Computed values

Task: estimate the DD-RSH-CAM result for manganese incorporated on the lithium sublattice (Mn<sub>Li</sub>) in ferroelectric LiNbO<sub>3</sub> (space group R3c).
Answer: shortest Mn–O bond length, q = +3 1.89 angstrom, Mn displacement from the ideal lattice site, charge state +3 0.27 angstrom, shortest Mn–O bond length, q = +2 1.94 angstrom, Mn displacement from the ideal lattice site, charge state +2 0.17 angstrom, shortest Mn–O bond length, q = +1 2.10 angstrom and Mn displacement from the ideal lattice site, charge state +1 0.05 angstrom